DFT results

MS-B86bl gives Cs2MgPbSe4 (I-42m) (on the lattice of Cs2MgPbTe4) a calculated band gap of 1.31 eV. PBEsol predicts that LaIrGa3 (I4mm) has an elastic constant C33 of 156.8 GPa, an elastic constant C44 of 33.06 GPa, a Poisson's ratio (Hill average) of 0.357, a longitudinal speed of sound in a polycrystal of 3.912 km/s, a transverse speed of sound in a polycrystal of 1.843 km/s and an elastic Debye temperature of 229.8 K.